Simulation summary

crystal; space group; theory; result
TlCu(CO3)(OH); No. 176; r²SCAN+U+rVV10; "occupation n_6s per Tl atom 1.8; DOS-weighted average of E − E_VBM over occupied Tl 6s states -3.16 eV; occupation n_6p per Tl atom 0.7; DOS-weighted average of E − E_VBM over occupied Tl 6p states -3.45 eV; occupation n_3d per Cu atom 9.2; DOS-weighted average of E − E_VBM over occupied Cu 3d states -3.40 eV"
Bi2Cu2InO4S2; No. 139; r²SCAN+rVV10; "occupation n_3p per S atom 4.9; normalized first moment of the occupied S 3p projected density of states about E_F -3.53 eV"
Ba2ErCl7; P21/c; r²SCAN+rVV10; "occupation n_5p per Ba atom 6.0; DOS-weighted average of E − E_VBM over occupied Ba 5p states -10.58 eV; occupation n_5d per Er atom 1.7; occupation n_3p per Cl atom 5.6; DOS-weighted average of E − E_VBM over occupied Cl 3p states -1.39 eV"
Ba2As2TeO9; P-1; DFT-r2SCAN; "occupation n_5p per Ba atom 5.9; DOS-weighted average of E − E_VBM over occupied Ba 5p states -10.09 eV; occupation n_4s per As atom 0.5; DOS-weighted average of E − E_VBM over occupied As 4s states -7.90 eV; occupation n_4p per As atom 1.2; DOS-weighted average of E − E_VBM over occupied As 4p states -4.26 eV"
Ag2Pt3O8; C2/m; DFT-r2SCAN; "occupation n_4d per Ag atom 9.6; normalized first moment of the occupied Ag 4d projected density of states about E_F -2.32 eV; occupation n_5d per Pt atom 7.5; normalized first moment of the occupied Pt 5d projected density of states about E_F -4.18 eV; occupation n_2p per O atom 4.8; normalized first moment of the occupied O 2p projected density of states about E_F -4.16 eV"
ZrRuIrSn; No. 119; DFT-r2SCAN; "occupation n_4d per Zr atom 3.0; normalized first moment of the occupied Zr 4d projected density of states about E_F -3.26 eV; occupation n_4d per Ru atom 7.5; normalized first moment of the occupied Ru 4d projected density of states about E_F -2.32 eV; occupation n_5d per Ir atom 8.1; normalized first moment of the occupied Ir 5d projected density of states about E_F -3.24 eV"
La3NiGeS7; P1; DFT-r2SCAN; "occupation n_5d per La atom 1.7; occupation n_4f per La atom 0.2; DOS-weighted average of E − E_VBM over occupied La 4f states -2.25 eV; occupation n_3d per Ni atom 8.7; DOS-weighted average of E − E_VBM over occupied Ni 3d states -1.80 eV; occupation n_4s per Ge atom 1.1"
Ce2PuBr8; C2/m; r²SCAN+rVV10; "occupation n_5d per Ce atom 1.5; occupation n_4f per Ce atom 1.3; normalized first moment of the occupied Ce 4f projected density of states about E_F -0.71 eV; occupation n_6d per Pu atom 1.5; occupation n_5f per Pu atom 5.7; normalized first moment of the occupied Pu 5f projected density of states about E_F -0.84 eV"